diamond cubic Si in Fd-3m, Sn on Si's site next to interstitial F, charge 0, spin 1/2, about Cs symmetry, nucleus: Sn with 1 F at 2.20 Å and 3 Si at 2.51 Å, part of the defect and with the most spin | r2SCAN on HSE06 geometries (remark: this charge is never the stable one; probably depends on the cell's size) | ∫(ρ↑ − ρ↓) dV over the atom's Voronoi cell 0.150 electrons
monoclinic HfO2 in P21/c, substitutional Mn on the Hf site, charge 0, spin 3/2, about C1 symmetry, nucleus: Hf with 7 O at 2.05 to 2.27 Å, 3.29 Å from the atom with the most spin | PBEsol on HSE06 geometries | ∫(ρ↑ − ρ↓) dV over the atom's Voronoi cell 0.006 electrons